Relaxed structures from a DFT study of the reaction Ru(CH2CHCHCH2)(PhEt)* → Ru(cyclo[C(CH2CH2)CHCHCHCHCH])(CH2CHCHCH2)* + H* on Ru(10-15) precovered with 5.9 NH per nm²

They can include metastable forms and reference structures, such as a clean host or a free molecule. Learned potentials proposed many of the starting structures, and made any amorphous part.

A slab (H10N10Ru100), relaxed in rev-vdW-DF2 with the first 50 atoms held:
120
Lattice="14.2115 0 0 -6.4626 11.9131 0 0 0 27.5" pbc="T T F"
Ru 7.378 0.919 6
Ru 6.086 3.301 6
Ru 4.793 5.684 6
Ru 3.501 8.067 6
Ru 2.208 10.449 6
Ru 0.273 0.148 6.134
Ru -1.02 2.53 6.134
Ru -2.312 4.913 6.134
Ru -3.605 7.296 6.134
Ru -4.897 9.678 6.134
Ru 4.793 1.058 6.803
Ru 3.501 3.441 6.803
Ru 2.208 5.824 6.803
Ru 0.916 8.206 6.803
Ru -0.377 10.589 6.803
Ru 11.899 0.287 6.937
Ru 10.607 2.67 6.937
Ru 9.314 5.053 6.937
Ru 8.022 7.435 6.937
Ru 6.729 9.818 6.937
Ru 2.208 1.198 7.607
Ru 0.916 3.581 7.607
Ru -0.377 5.963 7.607
Ru -1.669 8.346 7.607
Ru -2.962 10.729 7.607
Ru 9.314 0.427 7.741
Ru 8.022 2.81 7.741
Ru 6.729 5.192 7.741
Ru 5.437 7.575 7.741
Ru 4.144 9.957 7.741
Ru -0.377 1.338 8.41
Ru -1.669 3.72 8.41
Ru -2.962 6.103 8.41
Ru -4.254 8.485 8.41
Ru -5.547 10.868 8.41
Ru 6.729 0.567 8.544
Ru 5.437 2.949 8.544
Ru 4.144 5.332 8.544
Ru 2.852 7.714 8.544
Ru 1.559 10.097 8.544
Ru 11.25 1.477 9.214
Ru 9.957 3.86 9.214
Ru 8.665 6.242 9.214
Ru 7.372 8.625 9.214
Ru 6.08 11.008 9.214
Ru 4.144 0.706 9.348
Ru 2.852 3.089 9.348
Ru 1.559 5.471 9.348
Ru 0.267 7.854 9.348
Ru -1.026 10.237 9.348
Ru 8.673 1.626 10.036
Ru 7.368 4.013 10.004
Ru 6.095 6.374 10.01
Ru 4.803 8.773 10.038
Ru 3.491 11.145 10.021
Ru 1.566 0.853 10.111
Ru 0.281 3.231 10.11
Ru -1.018 5.613 10.124
Ru -3.598 10.371 10.14
Ru -2.327 8 10.152
Ru 6.069 1.773 10.774
Ru 4.802 4.146 10.795
Ru 3.497 6.518 10.798
Ru 2.19 8.904 10.785
Ru 0.902 11.277 10.762
Ru 13.213 0.987 10.945
Ru 11.89 3.365 10.917
Ru 10.601 5.756 10.947
Ru 9.307 8.135 10.944
Ru 7.993 10.505 10.933
Ru 3.458 1.851 11.61
Ru 2.17 4.278 11.6
Ru 0.865 6.635 11.602
Ru -0.415 9 11.602
Ru -1.727 11.421 11.614
Ru 6.701 8.308 11.843
Ru 5.459 10.615 11.831
Ru 10.615 1.159 11.85
Ru 9.362 3.492 11.883
Ru 8.043 5.899 11.881
Ru 0.982 2.035 12.307
Ru -4.293 11.604 12.329
Ru -0.292 4.418 12.37
Ru -1.579 6.84 12.379
Ru -2.86 9.278 12.395
Ru 7.89 1.181 12.539
Ru 3.974 8.398 12.498
Ru 6.611 3.517 12.584
Ru 5.28 5.966 12.668
Ru 2.705 10.722 12.669
Ru 12.663 2.233 13.13
Ru 7.485 11.756 13.111
Ru 5.368 1.439 13.226
N 8.23 4.418 13.24
N 6.928 6.889 13.231
Ru 10.101 7.014 13.226
Ru 1.531 8.482 13.237
Ru 8.707 9.414 13.193
Ru 0.18 10.904 13.21
N 4.397 11.593 13.193
Ru 4.141 3.773 13.27
Ru 11.411 4.551 13.303
Ru 2.835 6.206 13.281
N 10.516 2.606 13.362
N 6.713 9.83 13.43
N -2.473 6.327 14.111
N -3.85 8.829 14.084
N 1.725 11.825 14.101
H 10.045 2.342 14.238
N -1.047 3.877 14.158
H 8.524 4.574 14.213
H 7.228 7.078 14.196
H 4.72 11.778 14.152
H 6.205 9.538 14.277
N 4.315 5.426 14.402
H -2.028 6.528 15.015
H -3.444 9.088 14.99
H 8.464 0.05 15.08
H -0.646 4.061 15.084
H 4.587 5.568 15.38
